DFT results

SnSb₂ in No. 65 was studied in r²SCAN+rVV10, where its formation energy from the elements equals 0.04 eV/atom.